Calculated properties

RPBE gives the CuGaTeS (010) surface [Cc] (remark: relaxed again to a volume 9% larger than its try's) an adsorption energy of atomic carbon at the GGA-RPBE level of 4.24 eV.
DFT-r2SCAN predicts that Cr$_{3}$Ir$_{7}$ [C2/m] (remark: 69% if the elements aren't told apart) has a Wulff area fraction of the main facet family of 38 %.
DFT-r2SCAN predicts that the Nb$_{6}$InBi (321) surface [Pm-3] has a workfunction of 3.82 eV.
the study of doping limits (r2SCAN+rVV10, against HSE06's band edges) predicts that ordered Cd$_{0.2}$Zn$_{0.8}$Te [I-4] has a p-type doping limit above the VBM of -0.53 eV, an n-type pinning energy below the CBM of 0.35 eV and a lower of the n-type and p-type doping limits of -0.53 eV.